At the MS-B86bl level, the (100) facet of AuSc3O6 in P-1 (film thickness 9.6 Å) shows an E_vac − E_VBM of 5.50 eV.

At the vdW-DF-C09 level, the (010) facet of HfCu2Ba2S5 in C2/m (film thickness 7.8 Å) shows an E_vac − E_VBM of 4.02 eV.

According to DFT-LDA, a two-dimensional crystal of InYI6 in C2 (3 layers thick) has an E_vac − E_VBM of 6.55 eV.

According to r2SCAN meta-GGA, a sheet of Te2SeO7 has an E_vac − E_VBM of 8.47 eV.